Simulation summary

crystal & space group & case & measured & theory & remark & result \\
\hline
NbMoN$_{2}$ & P-6m2, #187 & Va$_{\mathrm{Mo}}^{0}$, periodic cell with 36 atoms & - & PBE & - & average outward relaxation of the first-neighbor shell around the defect 0.103 Å; maximum host-atom displacement Δr$_{max}$ 0.114 Å \\
In$_{3}$Lu(111) & Pm-3m, #221 & 10.4 Å thin film & - & PBEsol & - & E$_{surf}$ 0.81 J/m2 \\
AgScGe & P31m, #157 & Ag$_{\mathrm{i}}^{0}$, pure-element reservoirs, 27-atom supercell & - & r²SCAN+D3(BJ)-ATM & doubtful: it includes the strain energy of another functional's geometry & formation energy E$_{f}$ 3.48 eV \\
Au$_{2}$Y$_{3}$ & P4/mbm, #127 & H$_{\mathrm{i}}^{0}$, 30-atom host supercell, Au-rich regime & - & PW91 & doubtful: it includes the strain energy of another functional's geometry & formation energy E$_{f}$ -0.94 eV \\
Zr$_{2}$HfCN$_{2}$ & P-3m1, #164 & - & - & PBE & doubtful: it includes the strain energy of another functional's geometry & E$_{f}$ -1.55 eV per atom \\
tetragonal CrB & I41/amd & (110) surface, 6.1 Å film & CrB (Cmcm): work function = 3.03 eV (298 K) & PBEsol & doubtful & E$_{vac}$ − E$_{F}$ 5.11 eV \\
Fe(110) & Fm-3m, #225 & 10.8 Å thin film & - & r²SCAN+rVV10 & doubtful & N(E) within ~0.2 eV of E$_{F}$ 1.673 states/eV per atom \\
In$_{2}$PSb & R3m, #160 & - & - & PBE & - & N(E) within ~0.4 eV of E$_{F}$ 0.074 states/eV per atom \\
BiSbTe3 & R3m & sheet, 1 layer & - & LDA & - & E$_{vac}$ − E$_{CBM}$ 4.60 eV \\
Ni$_{2}$CoFe$_{3}$(110) & Pmmm, #47 & 4.1 Å thin film & - & PBE & - & E$_{surf}$ 2.07 J/m2 \\
tetragonal BiOCl & P4/nmm, #129 & - & a = 3.891, c = 7.369 Å (tetragonal), density = 7.72 g/cm³ (tetragonal, 298 K) & PBE+D3(BJ) & - & lattice parameter a 3.907 Å; c 7.330 Å; crystallographic density D$_{x}$ 7.729 g/cm3; average nearest-neighbor distance 2.576 Å; average distance from Cl to its 18 nearest neighbors 3.455 Å \\
GeSiO$_{4}$ & C2, #5 & - & - & SevenNet-0 (machine-learned potential) & - & E$_{f}$ -2.17 eV per atom \\